Simulation summary

wurtzite GaN containing 33.3 at.% scandium relative to total cations, (0001) film, -3% biaxial strain, one Ga<sub>32</sub>Sc<sub>16</sub>N<sub>48</sub> SQS
functional: PBEsol
remark: the same calculation in r2SCAN+rVV10 missed its lab check
high-frequency dielectric constant perpendicular to the c axis: 6.16
optical dielectric constant along the c-axis: 6.40

amorphous In-Ga-Zn-O (In:Ga:Zn = 2:1:3), Zn atom (neighbours O at 2.00, 2.01 and 2.08 Å; H at 1.58 Å; nearest metal Zn at 3.08 Å; 1.58 Å from the defect) at interstitial H (charge -1; as H on metal; nearest metals Zn at 1.6 Å, Zn at 1.9 Å, Zn at 2.8 Å, Zn at 3.0 Å and In at 3.1 Å)
functional: HSE06 ΔSCF on r2SCAN geometries
remark: not checked against measurements; a learned potential made the glass; the structure isn't a minimum in HSE06; usually not the lowest form at this charge; without the cell's charged background, about 0.2 eV higher per unit of positive charge
core-electron binding energy shift ΔCEBE of Zn 2p from the Zn mean in the defect-free film: 0.64 eV

am-InGaZnO<sub>4</sub> with a surface OH concentration of 6.9 per nm², O atom (bonded to C and Si; accepting an H bond from O; one of 3 alike) of intact adsorbed Si(OEt)4, adsorbed at a surface density of 0.86 × 10¹⁴ per cm²
functional: r2SCAN ΔSCF on r2SCAN+rVV10 geometries
remark: not checked against measurements; one small patch, and a learned potential made the glass; the surface is metastable, as it has a lower form; partly dissociated, with a bond stretched by over 18%; a bond of the surface opens
O 1s CLS (ref. O bonded to C and Si in Si(OEt)4 gas): -1.45 eV
initial-state part of the O 1s shift (relative to O bonded to C and Si in gaseous Si(OEt)4): -0.28 eV
final-state (screening) part of the O 1s shift (relative to O bonded to C and Si in gaseous Si(OEt)4): -1.17 eV

Cl-covered Si(001)-2×1 with rebonded SB steps, reaction Ge2H6(g) + Cl* → GeH3* + GeH3Cl(g) (exchange with a surface group; the two bonds swap partners) at a surface Si atom that is rebonded to a step, 4.73 nm² cell
functional: rev-vdW-DF2//r2SCAN+rVV10
remark: not checked against measurements; other bonds change too; the product isn't quite the equation's
backward barrier from the adsorbed products: 0.71 eV

cubic boron nitride, P<sub>i</sub>, defect charge +1, conc. 1E20 cm-3, temp. 300 K, relaxation-time approx., w/o free-carrier scattering
functional: r2SCAN + T-matrix and Boltzmann transport
remark: this method missed its lab check on dopants that give free carriers; the defect's scattering is probably a little low
phonon frequency at 50% cumulative lattice thermal conductivity: 8.2 THz
mean free path below which phonons carry 50% of the heat: 110 nm

unsupported 6-cation-layer (001) slab cleaved from ferroelectric o-ZrO<sub>2</sub> (Pca21), polar axis along c, 1 × (O → 2 Cl) per face per 27 Å² cell, face polarity as cut
functional: HSE06 on r2SCAN+rVV10 geometries
remark: not checked against measurements; the film left that phase as it relaxed, and what it became depends on the search
area-normalized excess energy ΔE/2A (average of both faces, relative to the crystal and free HCl and H<sub>2</sub>O at 0 K): 0.945 J/m²
total energy referenced to the monoclinic (P21/c) bulk crystal and isolated HCl and H<sub>2</sub>O at T = 0 K: 325.0 meV per cation
E<sub>vac</sub>(P+ face) − E<sub>vac</sub>(P− face): -0.01 eV

GaN (gallium mononitride) (P6<sub>3</sub>mc, #186), 1/3[1-100](0001) slip, glide set, hole-doped to 2×10²⁰ h⁺/cm³
functional: r²SCAN
remark: not checked against measurements
unstable stacking fault energy γ<sub>usf</sub> with relaxation only normal to the slip plane: 1866 mJ/m²
u<sub>max</sub>/u<sub>slip</sub> on the γ-line, with relaxation only perpendicular to the slip plane: 0.5
theoretical shear strength from the maximum slope of the γ-surface slip path, with relaxation only perpendicular to the slip plane: 32.27 GPa
generalized stacking fault energy (GSFE) at the end of the slip path, relaxed only normal to the fault plane: 51.6 mJ/m²

the reaction CHNH* → CNH* + H* on Si-terminated TaSi2(10-12)
functional: rev-vdW-DF2
remark: not checked against measurements
reaction energy for separately adsorbed reactants and products: 0.06 eV

a free-standing (112) film of 8 cation layers cut from tetragonal (P42/nmc) HfO2, indexed on a 3.6 × 3.6 × 5.2 Å cell, at -3% biaxial strain, bare
functional: HSE06 on r2SCAN+rVV10 geometries
remark: not checked against measurements
E<sub>bulk</sub>(parent crystal, same strain) − E<sub>bulk</sub>(monoclinic P21/c, unstrained): 217.7 meV per cation

substitutional W on the Al site at the Σ3 (111)[1-10] symmetric tilt grain boundary of CsCl-type NiAl, 0.57 nm² per solute atom
functional: r²SCAN
remark: not checked against measurements
ΔW<sub>sep</sub> per solute atom (Rice-Wang), solute at the most stable site of either fracture surface, negative for embrittlement: 0.06 eV
ΔW<sub>sep</sub> (solute at its lowest-energy fracture-surface site): 0.02 J/m²
solute segregation energy to the free surface of NiAl, substitutional bulk reference, most favourable site on either fracture surface (negative favours segregation): -0.65 eV

gas-phase negative ion formation via e⁻ + Al(SiH<sub>3</sub>)Cl → Al(SiH<sub>3</sub>)⁻ + Cl
functional: ωB97M-V//ωB97X-D3(BJ)
remark: not checked against measurements
thermochemical reaction threshold ΔE(0 K): 3.14 eV

wurtzite GaN containing 50 at.% scandium relative to total cations, (0001) film, in-plane biaxial strain -3%, a single quasi-random Ga<sub>24</sub>Sc<sub>24</sub>N<sub>48</sub> configuration, best (lowest) unconstrained path found for reversing P in 48 f.u.
functional: HSE06 on r2SCAN+rVV10 geometries
computed band-gap energy (at the transition state): 3.80 eV

MAX-phase CGaTi<sub>2</sub>, structure optimized with r2SCAN
functional: r2SCAN + spin-orbit coupling + Boltzmann transport with a constant mean free path
remark: not checked against measurements
orbital magnetoresistance with the field perpendicular to the current (three-axis average, field × mean free path = 100 T nm): 2.6 %
orbital magnetoresistance with the field perpendicular to the current (three-axis average, field × mean free path = 1000 T nm): 77 %
longitudinal orbital MR (three-axis average, field × mean free path = 100 T nm): 0.51 %
longitudinal orbital MR (three-axis average, field × mean free path = 1000 T nm): 9.1 %

Cu (copper), Ga–vacancy pair moving on the Cu sublattice, path: the lowest for long-range travel
functional: PBEsol
remark: a rival form or path lies close; this method missed its lab check
lowest principal value of the elastic dipole difference, saddle point minus orientation-averaged ground state (positive = expansive): -0.8 eV
second-largest eigenvalue of the migration dipole tensor P<sub>sad</sub> − ⟨P<sub>gs</sub>⟩, ground state averaged over its orientations, positive sign for dilation: 0.1 eV
highest principal value of the activation elastic dipole tensor (saddle point minus orientation-averaged ground state, positive for expansion): 5.8 eV

L10 TiAl(111) with one adsorbed Cl atom per cell, 111 Å² surface cell
functional: PBEsol + Boltzmann transport
remark: the same calculation in r2SCAN missed its lab check on pure metals
diffusivity of surface scattering, 1 - p (0 if perfectly specular): 0.852
⟨Δρ·d⟩ per surface, average over current directions, thick film: 15.13 μΩ cm nm
one surface's contribution to (ρ − ρ<sub>0</sub>)d in a thick film with current along [1-10]: 12.00 μΩ cm nm
one surface's contribution to (ρ − ρ<sub>0</sub>)d in a thick film with current along [11-2]: 18.25 μΩ cm nm
diffuse surface scattering cross section per defect: 0.8 Å²
rise in ρd above the clean-surface value, normalised to one defect per nm²: 0.14 μΩ cm nm

antipolar orthorhombic Pbca HfO<sub>2</sub> with an aluminum cation fraction of 6.25% and a compensating oxygen-vacancy concentration of 1.56% of O sites, fully relaxed, single Hf<sub>30</sub>Al<sub>2</sub>O<sub>63</sub> SQS
functional: r2SCAN+rVV10
unit-cell volume per cation site: 32.46 Å3

reaction Ir(SiH<sub>3</sub>)(CO)(g) + e⁻ → Ir(CO)(g) + SiH<sub>3</sub>⁺(g) + 2e⁻
functional: r2SCAN-D4//ωB97X-D3(BJ)
remark: not checked against measurements; includes a large, rough spin-orbit shift
thermochemical reaction threshold ΔE(0 K): 11.19 eV

beta-trisilicon tetranitride, B<sub>Si</sub>–H<sub>i</sub> complex, charge 0, C1 symmetry, local vibrational mode: the 3rd highest of 4, mainly a stretch of N-B
functional: r²SCAN
remark: may lie within the host's longitudinal optical band
isotopic shift Δν in the harmonic approximation (¹⁰B relative to ¹¹B at the B atom of the defect): 23.6 cm^-1
harmonic ¹⁴N → ¹⁵N isotope shift for an N atom 1.47 Å from the defect B atom: -8.3 cm^-1

HfO<sub>2</sub>:Gd (6.25 cat%) in the monoclinic P21/c phase with compensating V_O on 1.56% of sites, fully relaxed, single Hf<sub>30</sub>Gd<sub>2</sub>O<sub>63</sub> SQS
functional: r²SCAN
remark: not checked against measurements
ε<sub>∞</sub> (mean): 4.48

amorphous In-Ga-Zn-O (In:Ga:Zn = 5:1:6), O atom (neighbours Zn at 1.99 Å (which has 4 O), Zn at 2.05 Å (4 O), In at 2.12 Å (5 O), In at 2.20 Å (6 O)), undefected host, quenched structure no. 1, broadening width 1 eV, energies corrected to reproduce the experimental peak in ZnO
functional: r2SCAN with half a core hole
remark: not checked against measurements; a learned potential made the glass
peak absorption cross section at the oxygen K edge (1st peak out of 3): 1.24 Mb
O K-edge XAS peak cross-section (peak 2 of 3): 0.87 Mb
O K-edge XAS peak height (absolute cross section, 3rd of 3 peaks): 0.74 Mb

α-diboron trioxide
functional: RPBE//rev-vdW-DF2
remark: has imaginary modes; on a k-mesh that can miss the band edges
computed band-gap energy: 6.58 eV
measured: band gap 9.0 eV (α, hexagonal)

reaction Si<sub>2</sub>H<sub>6</sub>* → 2 SiH<sub>3</sub>* on Si-terminated tetragonal WSi<sub>2</sub>(112)
functional: RPBE//rev-vdW-DF2
remark: not checked against measurements
reaction energy for separately adsorbed reactants and products: -1.43 eV

Co incorporated on the Si sublattice where Si-terminated CoSi<sub>2</sub>(111) meets Ti(0001) in a coincidence lattice, antisite coverage of one per 0.86 nm², surface unit cells matched 7:12, relative rotation 10.9°, -2.2% and -2.2% strain on Ti
functional: RPBE
remark: the same calculation in r2SCAN missed its lab check; an idealized interface, with no sites tried inside the Ti; the partner has distorted; the interface was relaxed in a higher electronic state; the conductor would break within itself first
per-antisite change in the ideal work of separation (Rice–Wang), CoSi<sub>2</sub> fracture surface, negative if embrittling: -0.90 eV

interstitial H in a stack of monoclinic HfO2(010) between TiN(001) electrodes with 3.7 more O per nm², 2.2 Å from the electrode's outer plane at interface 1, 9.4×10¹³ per cm²
functional: PBEsol
remark: one site in one model
defect-to-electrode electron transfer (Bader charge analysis): 0.45
Bader partial charge of H: 0.60 e

amorphous In-Ga-Zn-O (In:Ga:Zn = 4:2:3), O atom (bonded to 2 In, 1 Ga and 1 Zn; 3.50 Å from the defect) at an O vacancy (charge +2; the missing O was bonded to 2 In, 1 Ga and 1 Zn; nearest metals Zn at 1.8 Å, Ga at 2.5 Å, In at 2.6 Å, In at 2.7 Å and Zn at 3.5 Å)
functional: LAK on r2SCAN geometries
remark: such values missed their lab check; a learned potential made the glass; the structure isn't a minimum in HSE06
¹⁷O quadrupolar coupling constant C_Q: 2.84 MHz

wurtzite AlN co-doped with 12.5% Mg and 12.5% Hf on the cation sublattice, with the dopants filling adjacent basal planes one after another, no applied stress or strain, modeled with an Al<sub>36</sub>Mg<sub>6</sub>Hf<sub>6</sub>N<sub>48</sub> cell
functional: LDA
remark: not checked against measurements
cell length a: 3.157 Å
unit-cell edge c: 5.089 Å

AlN(0001), with NH2 on three in four of the top Al atoms and NH3 on the rest, carrying the product of N-H* + Ru(EtCp)2 → N-Ru(EtCp)* + EtCpH, reaction Ru(EtCp)* + H2 → RuH* + EtCpH, 1.00 nm² cell
functional: optB88-vdW//r2SCAN+rVV10
remark: not checked against measurements; a higher saddle may lie on the way; the polar slab has an unscreened field; the precursor's own reaction is doubtful; the reference surface relaxed to a lower form
ΔE‡ (from the adsorbed state): 1.38 eV
transition-state level, with the zero of energy at the separated reactants: 1.27 eV

amorphous Ta2O5 with 4.7 OH per nm², reaction Ru(EtCp)(dmpd) → Ru(EtCp)* + dmpd* (Ru(EtCp)(dmpd) = (2,4-dimethylpentadienyl)(ethylcyclopentadienyl)ruthenium), 1.27 nm² cell, gas at 10 Pa
functional: transition-state theory on rev-vdW-DF2//r2SCAN+rVV10
remark: this method missed its lab check on sticking probabilities; a lower path may exist; one patch of a glass that a learned potential made; the slab has a lower form; with estimated vibrations
lg(k/s⁻¹) for the reaction starting from the adsorbed state, 250 °C: -13.9

amorphous In-Ga-Zn-O (In:Ga:Zn = 1:3:6), O atom (bonded to 2 Ga and 2 Zn at 1.87 to 2.15 Å), undefected host, quenched structure no. 2
functional: LAK on r2SCAN geometries
remark: such values missed their lab check; a learned potential made the glass
¹⁷O quadrupolar coupling constant C_Q: -2.36 MHz

Si-terminated TiSi(210) slab with CH<sub>3</sub>N adsorbed (bulk axes b < c < a)
functional: r2SCAN+rVV10//rev-vdW-DF2
remark: the same calculation in rev-vdW-DF2 missed its lab check
ΔE<sub>form</sub> with CH<sub>4</sub>, NH<sub>3</sub> and H<sub>2</sub> gases as the energy reference: 0.01 eV

P–Tc pair (neutral atoms, isolated), lowest electronic state identified
functional: scalar-relativistic r2SCAN
HOMO energy at 0.2 Å: -5.43 eV
HOMO energy at 0.25 Å: -5.24 eV
HOMO energy at 0.3 Å: -5.06 eV
HOMO energy at 0.35 Å: -4.10 eV
HOMO energy at 0.4 Å: -4.03 eV
HOMO energy at 0.45 Å: -4.04 eV

SiH<sub>3</sub>(ads) → SiH<sub>2</sub>(ads) + H(ads) on hexagonal MoSi<sub>2</sub>(10-11) (Si termination)
functional: optB88-vdW//rev-vdW-DF2
remark: not checked against measurements
reaction energy for separately adsorbed reactants and products: -0.33 eV